Computed values

Task: estimate the HSE06 result for Re on Mg's site in MgO (space group Fm-3m) (in its lowest form at each charge) (remark: not checked against measurements).
Answer: relaxation volume ΔV_rel of the +2 charge state, Fermi energy at the valence band edge 5.9 Å³ and charge-state +2 relaxation volume, Fermi level pinned to the conduction band edge 26.6 Å³

Task: estimate the HSE06 result for F in an interstitial position complexed with a substitutional Au atom (Fᵢ–Au_Si) in c-silicon (in its lowest form at each charge).
Answer: relaxation volume ΔV_rel of the -1 charge state, Fermi energy at the valence band edge 16.0 Å³, charge-state -1 relaxation volume, Fermi level pinned to the conduction band edge 18.8 Å³, (dE_f/dε_∥)_min over orientations, (001) biaxial strain, tension positive, q = -1, E_F = E_VBM -126 meV/%, biaxial strain coefficient of the defect formation energy ((001) plane, tensile positive), highest value over all orientations, charge state -1, Fermi energy at the valence-band edge -122 meV/%, minimum ∂E_form/∂ε over orientations, uniaxial tension along [110] with lateral relaxation, charge state -1, Fermi level at E_v -123 meV/% and formation energy change per unit tensile strain under [110] uniaxial stress, highest value over orientations, q = -1, E_F at the valence band maximum 10 meV/%

Q: What does DD-r2SCAN give for Zn substituting for Al complexed with C substituting for O (ZnAl–CO) in corundum (alumina) (in its lowest form at each charge) (remark: not checked against measurements)?
A: The relaxation volume ΔV_rel of the +2 charge state, Fermi energy at the valence band edge is 10.6 Å³ and the charge-state +2 relaxation volume, Fermi level pinned to the conduction band edge is 26.7 Å³.

Task: estimate the r2SCAN result for Sc substituting for Zr complexed with Nb substituting for Zr (ScZr–NbZr) in monoclinic zirconia (in its lowest form at each charge) (remark: not checked against measurements).
Answer: relaxation volume ΔV_rel of the -1 charge state, Fermi energy at the valence band edge -1.1 Å³ and charge-state -1 relaxation volume, Fermi level pinned to the conduction band edge -1.2 Å³

Q: What does r2SCAN give for Al on C's site next to N on C's site in C (space group Fd-3m) (in its lowest form at each charge)?
A: The Ω_rel at q = 0 is 9.5 Å³, the biaxial strain coefficient of the formation energy, (001) plane, tensile strain positive, charge state q = 0 is -478 meV/%, the minimum ∂E_form/∂ε over orientations, uniaxial tension along [110] with lateral relaxation, charge state 0 is -246 meV/% and the dE_f/dε for uniaxial stress ∥ [110] (ε > 0 in tension, q = 0, max. over orientations) is -225 meV/%.

Q: What does DD-r2SCAN give for Cd on In's site next to Se on P's site in zinc-blende InP (space group F-43m) (in its lowest form at each charge)?
A: The Ω_rel at q = 0 is 6.4 Å³, the biaxial strain coefficient of the formation energy, (001) plane, tensile strain positive, charge state q = 0 is -26 meV/%, the minimum ∂E_form/∂ε over orientations, uniaxial tension along [110] with lateral relaxation, charge state 0 is -15 meV/% and the dE_f/dε for uniaxial stress ∥ [110] (ε > 0 in tension, q = 0, max. over orientations) is -11 meV/%.

Task: estimate the r2SCAN result for Pᵢ diffusion in niobium disilicide (space group P6₂22) (on the way P takes a site of Si and pushes that atom out, at the highest saddle for diffusion in three dimensions, P next to 4 Si and 4 Nb, host Si displaced off the lattice sites) (remark: rough, from a coarse k-mesh).
Answer: defect relaxation volume 14.8 Å³

Task: estimate the DD-r2SCAN result for Mg substituting for Sc complexed with F substituting for O (MgSc–FO) in C-type scandium oxide (in its lowest form at each charge) (remark: not checked against measurements).
Answer: Ω_rel at q = 0 -1.3 Å³, biaxial strain coefficient of the defect formation energy ((001) plane, tensile positive), lowest value over all orientations, charge state 0 12 meV/%, largest (most positive or least negative) strain derivative of the formation energy among defect orientations, (001) biaxial tension, q = 0 24 meV/%, minimum ∂E_form/∂ε over orientations, uniaxial tension along [110] with lateral relaxation, charge state 0 -1 meV/% and dE_f/dε for uniaxial stress ∥ [110] (ε > 0 in tension, q = 0, max. over orientations) 13 meV/%

Task: estimate the r2SCAN result for Ni substituting for Al (NiAl) in zinc-blende aluminum arsenide (space group F4̄3m) (in its lowest form at each charge) (remark: not checked against measurements).
Answer: relaxation volume ΔV_rel of the -2 charge state, Fermi energy at the valence band edge -3.4 Å³, charge-state -2 relaxation volume, Fermi level pinned to the conduction band edge 2.9 Å³, rate of change of the formation energy with equibiaxial tensile strain in (001), charge -2, Fermi level at the top of the valence band 17 meV/%, minimum ∂E_form/∂ε over orientations, uniaxial tension along [110] with lateral relaxation, charge state -2, Fermi level at E_v -3 meV/% and formation energy change per unit tensile strain under [110] uniaxial stress, highest value over orientations, q = -2, E_F at the valence band maximum 20 meV/%

Task: estimate the r2SCAN result for the bound He–vacancy pair, with the vacancy on the Co site, in cobalt aluminide (space group Pm3̄m) (He next to 8 Al and 6 Co) (remark: run without spin, though r2SCAN would give the crystal moments; rough, from a coarse k-mesh).
Answer: defect relaxation volume 1.8 Å³

Task: estimate the HSEsol result for P substituting for Si complexed with La substituting for Zr (PSi–LaZr) in zirconium silicate (space group I4₁/amd) (in its lowest form at each charge) (remark: not checked against measurements).
Answer: relaxation volume ΔV_rel of the -2 charge state, Fermi energy at the valence band edge 21.9 Å³, charge-state -2 relaxation volume, Fermi level pinned to the conduction band edge 13.8 Å³, rate of change of the formation energy with equibiaxial tensile strain in (001), charge -2, Fermi level at the top of the valence band -346 meV/%, minimum ∂E_form/∂ε over orientations, uniaxial tension along [100] with lateral relaxation, charge state -2, Fermi level at E_v -165 meV/% and formation energy change per unit tensile strain under [100] uniaxial stress, highest value over orientations, q = -2, E_F at the valence band maximum -162 meV/%

Task: estimate the r2SCAN result for interstitial Ag in rhombohedral LaAlO3 (space group R-3c) (in the lowest form on its migration path) (remark: rough, as the host's stress is far from linear; a rival form or path lies close; not checked against measurements).
Answer: relaxation volume ΔV_rel of the +1 charge state, Fermi energy at the valence band edge 23.9 Å³ and charge-state +1 relaxation volume, Fermi level pinned to the conduction band edge 23.0 Å³